DFT results

[LAK on r²SCAN geometries] amorphous In-Zn-O with In:Zn = 1:1, O atom (bonded to 2 In and 1 Zn; 2.83 Å from the defect) at interstitial H (charge -1; as H on metal; nearest metals In at 2.0 Å, In at 2.0 Å, Zn at 2.8 Å, In at 2.9 Å and In at 3.8 Å) (remark: such values missed their lab check; a learned potential made the glass; usually not the lowest form at this charge): ¹⁷O quadrupolar coupling constant C_Q = 4.39 MHz
[LAK on r²SCAN geometries] amorphous form of In2O3, O atom (bonded to 4 In at 2.14 to 2.36 Å), quenched structure 1, no defects (remark: such values missed their lab check; a learned potential made the glass): ¹⁷O quadrupolar coupling constant C_Q = -2.40 MHz
[HSE06 on r²SCAN geometries] amorphous Ga-Zn-O with Ga:Zn = 1:5, O atom (bonded to 1 Ga and 2 Zn; 2.93 Å from the defect) at an O vacancy holding one H (charge +1; as H on metal; the missing O was bonded to 1 Ga and 2 Zn; nearest metals Ga at 1.9 Å, Zn at 2.0 Å, Zn at 2.6 Å, Zn at 2.8 Å and Zn at 2.9 Å) (remark: such values missed their lab check; a learned potential made the glass; includes a lasting rearrangement of the glass): ¹⁷O quadrupolar coupling constant C_Q = 4.55 MHz
[LAK on r²SCAN geometries] amorphous In-Ga-Zn oxide (In:Ga:Zn = 4:2:3), O atom (bonded to 2 In, 1 Ga and 1 Zn; 3.99 Å from the defect) at an O vacancy holding one H (charge -1; as H on metal; the missing O was bonded to 2 In and 1 Zn; nearest metals In at 1.7 Å, In at 2.1 Å, Zn at 2.1 Å, In at 3.4 Å and In at 3.5 Å) (remark: such values missed their lab check; a learned potential made the glass; metals trap two of the electrons, and in HSE06 such forms are almost never as stable as charge +1; the sign means little, as η is near 1): ¹⁷O quadrupolar coupling constant C_Q = -1.51 MHz
[HSE06 on r²SCAN geometries] amorphous InGaZnO4 generated with a cooling rate of 3 K/ps, O atom (of a hydroxyl; neighbours Zn at 2.11 Å (which has 5 O), In at 2.24 Å (6 O), Zn at 2.48 Å (5 O); H at 0.988 Å; 0.99 Å from the defect) at interstitial H (charge -1; as a hydroxyl; nearest metals In at 2.5 Å, In at 2.5 Å, In at 2.7 Å, Zn at 2.8 Å and Zn at 2.8 Å) (remark: such values missed their lab check; a learned potential made the glass; it may ionize in a larger cell; metals trap two of the electrons, and in HSE06 such forms are almost never as stable as charge +1; includes a lasting rearrangement of the glass): ¹⁷O quadrupolar coupling constant C_Q = -5.29 MHz, EFG asymmetry parameter η = 0.71
[HSE06 on r²SCAN geometries] amorphous In-Ga-Zn oxide (In:Ga:Zn = 5:1:3), O atom (neighbours Zn at 1.92 Å (which has 5 O), Zn at 2.04 Å (4 O), In at 2.17 Å (5 O), In at 2.18 Å (6 O); 2.52 Å from the defect) at interstitial H (charge -1; as H on metal; nearest metals In at 1.9 Å, In at 2.1 Å, Ga at 2.2 Å, Zn at 3.0 Å and Zn at 3.1 Å) (remark: such values missed their lab check; a learned potential made the glass; usually not the lowest form at this charge; the sign means little, as η is near 1): ¹⁷O quadrupolar coupling constant C_Q = 0.91 MHz, EFG asymmetry parameter η = 0.90
[HSE06 on r²SCAN geometries] a-InGaZnO (In:Ga:Zn = 5:1:6), O atom (neighbours Ga at 2.03 Å (which has 5 O), Zn at 2.07 Å (4 O), In at 2.13 Å (6 O), In at 2.25 Å (5 O); 2.52 Å from the defect) at an O vacancy holding two H (charge 0; as two H on metals; the missing O was bonded to 2 In and 1 Ga; nearest metals Ga at 1.8 Å, In at 2.1 Å, Zn at 3.0 Å, In at 3.2 Å and Zn at 3.4 Å) (remark: such values missed their lab check; a learned potential made the glass; includes a lasting rearrangement of the glass): ¹⁷O quadrupolar coupling constant C_Q = -2.26 MHz, EFG asymmetry parameter η = 0.29
[DFT-r2SCAN] amorphous In-Ga-Zn oxide (In:Ga:Zn = 2:2:1), O atom (bonded to 1 In, 1 Ga and 1 Zn at 1.89 to 2.20 Å), defect-free, quenched sample 2 (remark: such values missed their lab check; a learned potential made the glass): ¹⁷O quadrupolar coupling constant C_Q = 3.80 MHz, EFG asymmetry parameter η = 0.50
[DFT-r2SCAN] amorphous Ga-Zn-O with Ga:Zn = 5:1, O atom (bonded to 3 Ga at 1.79 to 2.22 Å), quenched structure 1, no defects (remark: such values missed their lab check; a learned potential made the glass): ¹⁷O quadrupolar coupling constant C_Q = -5.42 MHz, EFG asymmetry parameter η = 0.70
[HSE06 on r²SCAN geometries] amorphous In-Ga-Zn oxide (In:Ga:Zn = 2:1:3), O atom (bonded to 2 In, 1 Ga and 1 Zn; 2.65 Å from the defect) at interstitial H (charge -1; as H on metal; nearest metals Ga at 1.6 Å, Ga at 2.0 Å, Zn at 2.6 Å, Zn at 3.1 Å and In at 3.3 Å) (remark: such values missed their lab check; a learned potential made the glass; usually not the lowest form at this charge): ¹⁷O quadrupolar coupling constant C_Q = 2.38 MHz
[DFT-r2SCAN] a-InGaZnO (In:Ga:Zn = 2:1:2), O atom (bonded to 2 In and 2 Zn; 3.92 Å from the defect) at interstitial H (charge +1; as a hydroxyl; nearest metals Ga at 2.4 Å, In at 2.4 Å, In at 2.7 Å, Zn at 2.8 Å and Zn at 3.0 Å) (remark: such values missed their lab check; a learned potential made the glass): ¹⁷O quadrupolar coupling constant C_Q = -3.67 MHz, EFG asymmetry parameter η = 0.38
[LAK on r²SCAN geometries] amorphous In-Ga oxide (In:Ga = 2:1), O atom (bonded to 3 In and 1 Ga at 1.90 to 2.43 Å), defect-free, quenched sample 1 (remark: such values missed their lab check; a learned potential made the glass): ¹⁷O quadrupolar coupling constant C_Q = -2.97 MHz
[LAK on r²SCAN geometries] a-InGaZnO (In:Ga:Zn = 1:1:4), O atom (bonded to 1 In and 3 Zn at 1.96 to 2.41 Å), quenched structure 3, no defects (remark: such values missed their lab check; a learned potential made the glass): ¹⁷O quadrupolar coupling constant C_Q = -2.57 MHz
[DFT-r2SCAN] amorphous Ga2O3, O atom (bonded to 3 Ga at 1.85 to 2.01 Å) (the higher in coupling of 2 such), defect-free, quenched sample 4 (remark: such values missed their lab check; a learned potential made the glass): ¹⁷O quadrupolar coupling constant C_Q = 4.38 MHz, EFG asymmetry parameter η = 0.80
[DFT-r2SCAN] a-InGaZnO (In:Ga:Zn = 1:3:2), O atom (bonded to 1 Ga and 2 Zn; 3.36 Å from the defect) at interstitial H (charge -1; as a hydroxyl; nearest metals Zn at 2.4 Å, Zn at 2.5 Å, Ga at 2.5 Å, Zn at 2.8 Å and In at 3.1 Å) (remark: such values missed their lab check; a learned potential made the glass; metals trap two of the electrons, and in HSE06 such forms are almost never as stable as charge +1; includes a lasting rearrangement of the glass): ¹⁷O quadrupolar coupling constant C_Q = 3.36 MHz, EFG asymmetry parameter η = 0.86
[DFT-r2SCAN] amorphous Ga-Zn-O with Ga:Zn = 1:1, O atom (bonded to 1 Ga and 2 Zn; 3.59 Å from the defect) at interstitial H (charge +1; as a hydroxyl; nearest metals Ga at 2.3 Å, Zn at 2.3 Å, Ga at 2.4 Å, Ga at 2.6 Å and Zn at 2.8 Å) (remark: such values missed their lab check; a learned potential made the glass): ¹⁷O quadrupolar coupling constant C_Q = 4.48 MHz, EFG asymmetry parameter η = 0.36
[HSE06 on r²SCAN geometries] amorphous In-Ga-O with In:Ga = 3:1, O atom (bonded to 2 In and 1 Ga; 3.40 Å from the defect) at an O vacancy (charge 0; the missing O was bonded to 2 In and 1 Ga; nearest metals Ga at 1.6 Å, In at 2.2 Å, In at 2.6 Å, Ga at 3.0 Å and In at 3.6 Å) (remark: such values missed their lab check; a learned potential made the glass): ¹⁷O quadrupolar coupling constant C_Q = 4.83 MHz
[DFT-r2SCAN] amorphous In-Zn-O with In:Zn = 1:3, O atom (bonded to 4 Zn; 3.06 Å from the defect) at an O vacancy (charge +2; the missing O was bonded to 2 In and 1 Zn; nearest metals In at 2.3 Å, Zn at 2.3 Å, In at 2.7 Å, Zn at 2.8 Å and Zn at 2.9 Å) (remark: such values missed their lab check; a learned potential made the glass): ¹⁷O quadrupolar coupling constant C_Q = 1.73 MHz, EFG asymmetry parameter η = 0.36
[DFT-r2SCAN] amorphous In-Ga-O with In:Ga = 1:1, O atom (bonded to 2 In and 1 Ga; to 4 In without the defect; 1.97 Å from the defect) at an O vacancy (charge +2; the missing O was bonded to 1 In and 2 Ga; nearest metals Ga at 1.8 Å, In at 2.3 Å, Ga at 2.7 Å, Ga at 2.8 Å and In at 3.2 Å) (remark: such values missed their lab check; a learned potential made the glass; includes a lasting rearrangement of the glass): ¹⁷O quadrupolar coupling constant C_Q = 3.41 MHz, EFG asymmetry parameter η = 0.81
[HSE06 on r²SCAN geometries] a-InGaZnO (In:Ga:Zn = 3:2:1), O atom (bonded to 3 In and 1 Ga; 3.03 Å from the defect) at interstitial H (charge +1; as a hydroxyl; nearest metals In at 2.6 Å, Ga at 2.6 Å, In at 2.8 Å, In at 3.1 Å and In at 3.1 Å) (remark: such values missed their lab check; a learned potential made the glass; includes a lasting rearrangement of the glass): ¹⁷O quadrupolar coupling constant C_Q = -2.84 MHz
[HSE06 on r²SCAN geometries] a-InGaZnO (In:Ga:Zn = 10:1:1), O atom (bonded to 3 In; 3.55 Å from the defect) at interstitial H (charge -1; as H on metal; nearest metals In at 2.0 Å, In at 2.0 Å, In at 2.5 Å, In at 3.0 Å and Zn at 3.1 Å) (remark: such values missed their lab check; a learned potential made the glass; usually not the lowest form at this charge): ¹⁷O quadrupolar coupling constant C_Q = 4.21 MHz
[HSE06 on r²SCAN geometries] a-InGaZnO (In:Ga:Zn = 1:3:6), O atom (bonded to 1 Ga and 3 Zn; 3.59 Å from the defect) at an O vacancy (charge 0; the missing O was bonded to 1 In, 1 Ga and 2 Zn; nearest metals Ga at 1.7 Å, Zn at 1.7 Å, Zn at 1.9 Å, In at 2.8 Å and Ga at 3.5 Å) (remark: such values missed their lab check; a learned potential made the glass): ¹⁷O quadrupolar coupling constant C_Q = 4.17 MHz
[HSE06 on r²SCAN geometries] a-InGaZnO (In:Ga:Zn = 4:1:1), O atom (bonded to 4 In; 2.54 Å from the defect) (the lower in coupling of 2 such) at interstitial H (charge -1; as H on metal; nearest metals In at 1.7 Å, In at 2.1 Å, In at 3.1 Å, Ga at 3.2 Å and Ga at 3.4 Å) (remark: such values missed their lab check; a learned potential made the glass; usually not the lowest form at this charge): ¹⁷O quadrupolar coupling constant C_Q = -1.50 MHz
[HSE06 on r²SCAN geometries] amorphous In-Zn-O with In:Zn = 1:5, O atom (bonded to 2 In and 3 Zn; to 1 In and 3 Zn without the defect; 2.94 Å from the defect) at an O vacancy (charge 0; the missing O was bonded to 3 In; nearest metals In at 1.8 Å, In at 1.9 Å, In at 2.3 Å, Zn at 3.1 Å and Zn at 3.2 Å) (remark: such values missed their lab check; a learned potential made the glass): ¹⁷O quadrupolar coupling constant C_Q = 2.27 MHz
[DFT-r2SCAN] a-InGaZnO (In:Ga:Zn = 2:1:1), O atom (bonded to 3 In and 1 Zn; to 3 In without the defect; 3.74 Å from the defect) at an O vacancy holding two H (charge 0; as two H on metals; the missing O was bonded to 1 In, 1 Ga and 2 Zn; nearest metals In at 1.9 Å, Ga at 2.0 Å, Zn at 2.1 Å, Zn at 2.2 Å and Zn at 3.6 Å) (remark: such values missed their lab check; a learned potential made the glass): ¹⁷O quadrupolar coupling constant C_Q = 4.07 MHz, EFG asymmetry parameter η = 0.53
[LAK on r²SCAN geometries] a-InGaZnO (In:Ga:Zn = 1:2:1), O atom (bonded to 2 Ga and 1 Zn; to 1 In, 2 Ga and 1 Zn without the defect; 3.71 Å from the defect) at interstitial H (charge -1; as a hydroxyl; nearest metals Ga at 2.3 Å, Zn at 2.3 Å, In at 2.6 Å, Ga at 2.8 Å and Ga at 3.0 Å) (remark: such values missed their lab check; a learned potential made the glass; it may ionize in a larger cell; metals trap two of the electrons, and in HSE06 such forms are almost never as stable as charge +1): ¹⁷O quadrupolar coupling constant C_Q = -3.72 MHz
[DFT-r2SCAN] a-InGaZnO (In:Ga:Zn = 3:1:2), O atom (bonded to 3 In and 1 Zn at 2.09 to 2.29 Å), quenched structure 7, no defects (remark: such values missed their lab check; a learned potential made the glass; the sign means little, as η is near 1): ¹⁷O quadrupolar coupling constant C_Q = -2.20 MHz, EFG asymmetry parameter η = 0.96
[HSE06 on r²SCAN geometries] a-InGaZnO (In:Ga:Zn = 1:1:2), O atom (bonded to 1 Ga and 3 Zn; 3.23 Å from the defect) at interstitial H (charge +1; as a hydroxyl; nearest metals Zn at 2.5 Å, Zn at 2.6 Å, In at 2.8 Å, Zn at 2.8 Å and Zn at 2.9 Å) (remark: such values missed their lab check; a learned potential made the glass): ¹⁷O quadrupolar coupling constant C_Q = 3.56 MHz